DFT results

Formula, Space group, Method, Cell volume per atom [Å³/atom]
BaCaSn, Pnma, HSE06, 38
Hf₂ZrCu₅, I4/mmm, PBEsol, 15
LaIrGa₃, I4mm, PET-OMat-S (machine-learned potential), 20
NiPdAuZn₃, I4/mmm, SG4, 14
LaZrSi, P4/nmm, PET-MAD-S 1.6 (machine-learned potential), 25
Sc₄SnBiN₂, P-6m2, PBEsol, 17
Ni₇Li₅, Pmm2, PBEsol, 11
Cd3Zn2SeTe4, Imm2, PBEsol, 30
Pb2CdSTe2, P-3m1, HSE06, 30
Ni₃MoAl₂B₄, Cm, PBEsol, 10
K₃Na₃Cd₃SnPb₂S₁₂, C2, r2SCAN, 27
MnFe₂PtCo₂, P2/m, PBEsol, 12